Relaxed structures from a DFT study of an N vacancy near the interface of SiO2 on the polar faces of GaN

They can include metastable forms and reference structures, such as a clean host or a free molecule. Learned potentials proposed many of the starting structures, and made any amorphous part.

A periodic cell (Ga158H12N149O146Si66, charge -1), relaxed in HSE06:
531
Lattice="11.0371 11.4701 0 -11.9201 11.4701 0 0.483 -0.349 25.1699" pbc="T T T"
N 2.147 8.82 0.257
N -3.047 7.214 0.504
N -9.178 8.855 0.455
N -3.474 18.702 0.533
N -6.899 11.132 0.625
N 4.563 11.062 0.641
N -2.116 4.186 0.699
N 3.217 5.756 0.723
N 0.076 6.491 0.689
N -6.082 8.015 0.705
N 5.364 8.07 0.716
N -2.551 15.679 0.722
N 2.775 17.192 0.73
N -0.329 17.962 0.738
N -0.823 9.576 0.813
N 1.439 11.921 0.832
N 5.788 16.34 0.754
N -5.699 16.398 0.779
N -1.212 21.048 0.841
N -1.169 1.203 0.92
N 1.007 3.487 0.857
N -3.784 10.37 0.853
N 7.715 10.366 0.868
N -10.034 11.946 0.861
N -1.623 12.675 0.924
N -4.739 13.427 0.921
N 6.739 13.381 0.915
N 0.561 14.941 0.869
N 3.653 14.143 1.003
N -7.815 14.213 0.984
Ga 1.846 7.073 1.216
Ga -1.25 7.747 1.249
Ga -7.412 9.362 1.234
Ga -3.482 5.436 1.26
Ga -4.295 8.56 1.33
Ga 3.837 9.304 1.267
Ga -10.451 10.102 1.328
Ga 0.992 10.079 1.273
Ga -3.923 16.933 1.284
Ga 1.438 18.532 1.279
Ga -1.675 19.222 1.274
Ga -2.519 2.435 1.446
Ga 2.761 4.027 1.446
Ga -0.371 4.754 1.352
Ga 4.975 6.279 1.412
Ga 7.161 8.572 1.356
Ga -5.175 11.611 1.398
Ga 6.284 11.565 1.415
Ga 3.272 12.288 1.412
Ga -8.208 12.378 1.37
Ga 2.323 15.443 1.45
Ga -0.801 16.218 1.38
Ga 4.548 17.669 1.38
Ga 0.559 1.724 1.506
Ga -2.047 10.904 1.503
Ga 9.448 10.902 1.507
Ga 0.121 13.166 1.503
Ga -2.953 13.925 1.452
Ga 5.422 14.639 1.534
Ga -6.053 14.698 1.548
N 1.872 7.037 3.208
N -1.247 7.782 3.235
N -7.385 9.331 3.231
N 0.973 10.085 3.242
N -0.337 4.74 3.312
N -3.43 5.502 3.252
N -4.298 8.55 3.281
N 7.236 8.561 3.299
N -10.443 10.081 3.289
N -8.238 12.385 3.346
N -0.768 16.197 3.335
N -3.86 16.989 3.273
N 4.544 17.728 3.319
N 1.469 18.512 3.26
N -1.65 19.255 3.261
N 0.595 1.702 3.426
N -2.52 2.454 3.397
N 2.779 4.015 3.378
N 4.986 6.41 3.357
N -2.076 10.856 3.422
N 9.448 10.865 3.43
N -5.175 11.619 3.356
N 6.35 11.607 3.366
N 3.303 12.237 3.385
N 0.158 13.141 3.423
N -2.966 13.924 3.402
N 5.426 14.656 3.448
N 2.343 15.415 3.384
N -6.055 14.719 3.459
Ga 2.472 8.87 3.599
Ga 3.225 5.829 3.941
Ga 0.12 6.545 3.891
Ga -2.981 7.268 3.93
Ga -6.068 8.054 3.924
Ga -9.124 8.818 3.935
Ga -0.742 9.543 3.936
Ga -0.312 17.996 3.912
Ga -1.178 1.191 4.028
Ga 1.008 3.506 3.991
Ga -2.101 4.256 3.958
Ga -5.167 4.992 3.98
Ga 5.421 8.283 4.043
Ga -3.852 10.332 3.972
Ga 7.669 10.333 3.985
Ga -6.937 11.096 3.966
Ga 1.49 11.818 3.961
Ga -10.004 11.864 3.969
Ga -1.625 12.646 4.021
Ga -4.735 13.406 4.014
Ga 6.757 13.375 4.019
Ga 3.661 14.081 4.011
Ga -7.835 14.182 4.009
Ga 0.565 14.937 4
Ga -2.549 15.728 3.972
Ga -5.624 16.552 3.991
Ga 2.781 17.221 3.952
Ga -3.402 18.75 3.951
Ga -1.163 21.022 3.955
Ga 4.665 10.888 4.07
N 2.411 8.852 5.766
N 1.007 3.477 5.925
N -2.096 4.259 5.912
N -5.168 5.005 5.928
N 3.244 5.777 5.891
N 0.138 6.539 5.865
N -2.971 7.283 5.895
N -6.049 8.053 5.897
N -9.119 8.831 5.898
N -0.721 9.56 5.89
N -3.839 10.329 5.927
N 7.66 10.333 5.948
N -6.928 11.097 5.93
N -10.016 11.86 5.923
N 1.466 11.857 5.916
N -4.741 13.396 5.95
N 0.562 14.933 5.932
N -2.543 15.724 5.923
N -5.606 16.485 5.938
N 2.794 17.233 5.897
N -0.302 17.995 5.886
N -3.393 18.756 5.918
N -1.157 21.033 5.91
N -1.178 1.176 5.977
N 5.472 8.042 6.011
N 4.578 11.12 6.03
N -1.628 12.639 5.969
N 6.752 13.397 5.958
N -7.837 14.177 5.959
N 3.645 14.163 5.96
Ga 1.933 7.088 6.441
Ga -2.524 2.467 6.537
Ga 2.758 4.018 6.547
Ga -0.317 4.752 6.519
Ga -1.2 7.797 6.521
Ga 1.06 10.061 6.507
Ga -2.051 10.821 6.533
Ga -2.973 13.929 6.533
Ga 2.318 15.462 6.549
Ga -0.764 16.204 6.53
Ga 1.476 18.51 6.505
Ga -1.632 19.266 6.543
Ga 0.607 1.688 6.562
Ga -3.419 5.516 6.584
Ga -6.488 6.273 6.567
Ga 4.995 6.277 6.59
Ga -4.285 8.552 6.562
Ga 7.223 8.558 6.61
Ga -7.359 9.316 6.571
Ga 4.128 9.315 6.575
Ga -10.45 10.089 6.574
Ga 9.434 10.83 6.552
Ga -5.157 11.607 6.563
Ga 6.347 11.613 6.601
Ga -8.261 12.376 6.553
Ga 3.22 12.366 6.567
Ga 0.163 13.137 6.557
Ga -6.054 14.702 6.551
Ga 5.426 14.687 6.556
Ga -3.859 16.991 6.598
N 1.94 7.06 8.393
N 1.497 18.518 8.435
N 0.62 1.675 8.522
N 2.727 4.019 8.491
N -0.327 4.724 8.465
N -1.21 7.8 8.478
N -4.274 8.558 8.529
N -7.342 9.317 8.548
N 1.031 10.087 8.512
N -2.036 10.812 8.486
N 9.454 10.817 8.505
N -5.146 11.611 8.52
N -8.268 12.378 8.505
N 3.206 12.379 8.522
N 0.172 13.138 8.518
N -2.991 13.926 8.463
N 8.494 13.932 8.467
N -6.065 14.703 8.502
N 5.413 14.701 8.506
N 2.286 15.483 8.493
N -0.77 16.187 8.476
N 4.556 17.744 8.532
N -1.642 19.271 8.5
N -3.439 5.512 8.551
N 4.999 6.268 8.555
N 7.225 8.565 8.572
N 4.137 9.316 8.569
N -10.449 10.096 8.552
N 6.351 11.616 8.556
N -3.877 16.984 8.566
Ga 0.177 6.531 8.975
Ga -1.644 12.644 9.002
Ga 9.841 12.651 9.012
Ga -0.272 17.99 9.002
Ga -2.093 4.229 9.119
Ga 2.342 8.799 9.125
Ga -6.923 11.137 9.113
Ga 4.56 11.137 9.113
Ga -4.748 13.421 9.121
Ga 6.738 13.428 9.136
Ga -7.862 14.208 9.052
Ga 3.617 14.202 9.06
Ga -2.539 15.692 9.126
Ga 1.901 20.268 9.138
Ga 0.987 3.47 9.172
Ga 3.217 5.786 9.162
Ga -2.957 7.287 9.185
Ga -6.008 8.026 9.196
Ga 5.475 8.027 9.2
Ga -0.713 9.546 9.174
Ga -3.795 10.342 9.155
Ga 7.696 10.348 9.186
Ga -10.002 11.871 9.22
Ga 1.472 11.856 9.203
Ga 0.545 14.93 9.173
Ga -5.647 16.456 9.245
Ga 5.832 16.457 9.234
Ga 2.782 17.243 9.17
Ga -3.392 18.754 9.211
Ga -1.158 21.017 9.208
N 0.231 6.525 10.847
N -1.678 12.655 10.881
N 9.805 12.66 10.891
N -7.924 14.234 10.937
N 3.554 14.235 10.944
N -0.212 17.991 10.869
N -2.112 4.211 11.059
N 3.231 5.773 11.09
N -9.096 8.804 11.089
N 2.378 8.802 11.076
N -3.729 10.37 11.104
N 7.758 10.375 11.132
N -6.937 11.154 11.095
N 4.545 11.155 11.104
N -4.788 13.427 11.071
N 6.694 13.435 11.085
N -2.556 15.676 11.067
N 2.793 17.239 11.095
N 0.907 3.437 11.197
N -2.961 7.274 11.166
N -5.986 8.053 11.217
N 5.495 8.053 11.229
N -0.677 9.489 11.221
N 0.465 14.902 11.198
N 5.783 16.43 11.25
N -3.398 18.741 11.19
N -1.117 20.959 11.248
N -9.981 11.88 11.282
N 1.493 11.874 11.272
N -5.696 16.427 11.26
Ga 4.135 9.342 11.442
Ga -7.339 9.344 11.454
Ga -0.366 4.851 11.588
Ga -1.12 7.604 11.638
Ga -0.81 16.312 11.599
Ga 0.449 1.584 11.683
Ga -1.93 10.906 11.659
Ga 9.553 10.914 11.679
Ga -5.113 11.631 11.685
Ga 6.365 11.636 11.696
Ga -8.164 12.522 11.718
Ga 3.311 12.517 11.713
Ga 0.006 13.047 11.667
Ga -2.99 13.883 11.652
Ga 8.492 13.892 11.658
Ga -6.193 14.591 11.713
Ga 5.284 14.593 11.719
Ga -1.56 19.07 11.666
Ga 2.725 4.007 11.774
Ga -3.449 5.453 11.758
Ga 1.899 7.006 11.768
Ga 2.282 15.471 11.78
Ga -3.892 16.919 11.771
Ga 1.462 18.472 11.775
Ga -4.2 8.623 11.871
Ga 7.278 8.624 11.886
Ga -10.374 10.037 11.918
Ga 1.102 10.032 11.901
Ga 4.917 6.273 11.953
Ga 4.479 17.741 11.95
O -0.842 6.042 13.046
O -1.281 17.5 13.061
O -0.978 11.774 13.172
O 10.524 11.801 13.18
O -7.035 13.522 13.196
O 4.432 13.524 13.201
H 2.733 3.938 13.304
H 1.676 6.938 13.281
H 2.282 15.409 13.31
H 1.241 18.41 13.289
O -5.284 11.308 13.424
O 6.212 11.329 13.439
O -2.973 13.457 13.414
O 8.52 13.473 13.422
O -3.282 5.3 13.548
O 1.485 9.755 13.645
O -3.727 16.772 13.56
O -4.082 8.95 13.665
O 7.402 8.956 13.678
O -10.011 9.761 13.668
O 4.778 6.383 13.783
O 4.339 17.851 13.777
Si -1.865 5.579 14.233
Si -2.101 12.387 14.236
Si 9.391 12.404 14.243
Si -2.309 17.04 14.245
Si -4.417 10.364 14.386
Si 7.078 10.375 14.393
O -3 11.129 14.743
O 8.503 11.133 14.737
Si -6.968 13.885 14.8
Si 4.504 13.888 14.803
O 3.137 8.055 14.945
Si 2.375 9.478 14.94
O -5.868 15.094 14.887
O 5.61 15.092 14.88
O 2.706 19.537 14.924
O -1.329 4.259 14.971
Si -9.109 9.482 14.955
O -7.951 10.628 14.984
O 3.547 10.611 14.963
O -1.784 15.712 14.974
Si 3.921 6.655 15.122
Si 3.477 18.131 15.112
O 2.813 5.464 15.316
O -1.87 6.823 15.269
O -8.422 14.366 15.313
O 3.059 14.381 15.331
O 2.363 16.945 15.309
O -2.3 18.282 15.284
O -1.337 13.137 15.447
O -0.893 1.682 15.461
O 0.976 3.493 15.699
O -5.389 10.237 15.691
O 6.111 10.251 15.701
O -6.506 12.658 15.73
O 4.961 12.658 15.733
O 0.531 14.957 15.676
Si -0.591 3.203 15.938
Si 2.491 4.004 15.925
Si -1.034 14.656 15.929
Si 2.037 15.487 15.922
O -4.12 5.822 16.024
Si -6.749 11.071 15.979
Si 4.736 11.067 15.969
O -4.551 17.287 16.04
Si -5.145 15.763 16.175
Si 6.326 15.768 16.167
O 1.495 9.572 16.277
O 1.071 21.015 16.31
Si -2.974 6.925 16.431
Si -3.404 18.391 16.445
O 4.781 6.749 16.537
O -6.704 6.759 16.527
O -3.318 8.496 16.664
O 8.181 8.496 16.671
O -4.02 14.744 16.711
O 7.453 14.754 16.709
O -1.021 9.855 16.831
O -1.434 21.316 16.868
O -6.293 15.888 17.314
O 5.173 15.895 17.302
O -1.141 3.335 17.473
O 2.649 4.083 17.508
Si -2.489 9.633 17.483
Si 0.453 9.583 17.479
Si 9.008 9.628 17.5
O -7.23 10.801 17.497
O 4.245 10.783 17.481
O -1.574 14.787 17.469
O 2.155 15.589 17.506
Si 0.037 21.039 17.52
O -3.407 10.949 17.686
O 8.102 10.953 17.688
Si 4.817 17.387 17.846
Si 5.265 5.908 17.859
O -2.378 6.442 17.854
O -2.811 17.915 17.871
Si -2.669 3.188 18.05
Si -3.102 14.648 18.05
O 0.491 8.157 18.267
O 0.072 19.617 18.316
O -10.585 10.774 18.537
O 0.856 10.798 18.488
O -4.889 6.41 18.677
O 6.597 6.401 18.692
O -3.352 13.265 18.826
O 8.116 13.274 18.822
Si 2.737 4.844 18.909
O 4.057 5.791 18.919
Si 2.295 16.321 18.918
O 3.609 17.275 18.907
O -2.113 9.192 19
O 9.361 9.182 19.02
Si -7.052 11.283 19.031
Si 4.433 11.265 19.012
Si -3.927 11.769 19
Si 7.56 11.77 18.994
O -3.13 4.347 19.094
Si -3.356 5.954 19.053
O -3.56 15.809 19.094
Si -3.789 17.416 19.066
O 1.44 5.781 19.151
O -5.513 11.74 19.172
O 5.973 11.718 19.152
O 1.008 17.252 19.225
O -7.943 12.615 19.28
O 3.544 12.6 19.255
Si 0.964 7.276 19.548
Si 0.537 18.751 19.609
O 2.467 15.1 19.939
O 2.87 3.638 19.955
O -7.467 10.037 20.009
O 4.016 10.021 19.989
Si 0.73 11.322 20.021
Si -10.736 11.309 20.066
O 2.253 8.018 20.17
O 1.82 19.497 20.242
O 1.641 1.375 20.291
O -3.342 11.059 20.339
O 8.146 11.073 20.34
O 1.205 12.851 20.259
Si 2.688 13.542 20.268
Si -8.805 13.554 20.291
O -2.897 6.622 20.438
Si -2.052 10.096 20.35
Si 9.42 10.09 20.366
O -0.803 11.108 20.46
O 10.686 11.082 20.487
O -3.322 18.069 20.457
O -0.272 7.104 20.604
O -0.701 18.595 20.665
Si 2.842 9.339 20.893
Si -8.618 9.356 20.944
O 1.653 10.425 20.981
O -9.812 10.436 21.053
Si -1.72 7.351 21.28
Si -2.167 18.821 21.309
O -1.987 8.94 21.459
O -2.457 20.407 21.477
O 3.532 13.631 21.636
O -7.961 13.658 21.66
O 3.164 8.886 22.419
O -6.591 11.521 22.366
O 4.887 11.484 22.374
O -8.24 8.91 22.463
O -1.861 6.749 22.801
Si 4.377 12.931 22.805
Si -7.096 12.967 22.82
O -2.292 18.23 22.834
O 0.966 7.669 23.378
O 5.72 8.95 23.372
O -5.773 8.969 23.446
O 4.886 4.456 23.515
O -0.444 4.594 23.531
O 4.481 15.967 23.498
O 0.689 19.12 23.534
O -1.7 2.229 23.617
O -3.137 4.402 23.639
O 2.31 5.1 23.575
O -5.881 13.729 23.579
O -2.152 13.724 23.639
O 5.579 13.709 23.568
O -0.88 16.087 23.56
O 1.883 16.514 23.575
O 1.112 1.17 23.746
O -4.522 6.581 23.658
O 6.96 6.574 23.705
Si 2.145 8.709 23.692
O -3.576 15.898 23.669
O 4.292 6.904 23.798
O 8.303 8.648 23.844
O -3.163 8.653 23.827
O 1.579 10.247 23.783
Ga -5.894 10.712 23.806
O -1.595 10.679 23.834
Ga 5.568 10.666 23.824
O 9.884 10.66 23.847
O -4.153 11.234 23.824
O 7.311 11.217 23.844
O 0.658 12.703 23.77
O 3.815 18.388 23.83
Si 1.863 20.165 23.795
Ga 0.719 5.927 23.895
Si -2.97 7.066 23.935
O -9.794 10.204 23.886
O 3.225 12.533 23.936
Si -1.704 3.767 24.045
O -8.236 12.541 23.961
Ga -5.343 15.508 23.993
Ga 6.145 15.457 23.973
Ga 0.322 17.371 23.95
Si -3.409 18.536 23.967
Ga -0.633 0.894 24.118
Si 3.769 5.401 24.1
Si -5.759 7.563 24.109
Si 5.719 7.583 24.116
Ga -1.082 12.383 24.121
Si -2.144 15.26 24.071
Si 3.331 16.851 24.104
Si 1.849 11.764 24.248
Si -3.052 10.183 24.257
Si 8.422 10.176 24.274
Si -9.604 11.755 24.275
H 1.507 3.085 25.006
H -0.411 9.349 24.969
H 1.053 14.533 25.018
H -0.789 20.817 24.996
H 7.194 12.988 25.062
H -4.288 13.051 25.066
H -7.25 13.884 25.14
H 4.197 13.777 25.157
